Computed values

At the GGA-PBEsol level, SnGe₄S₃Te₂ (R3m, rhombohedral) shows a Voigt–Reuss–Hill shear modulus of 23.29 GPa, a Hill-averaged Young's modulus of 59.75 GPa, a second-order elastic constant C11 of 104.3 GPa, a second-order elastic constant C12 of 26.11 GPa and a second-order elastic constant C13 of 29.21 GPa.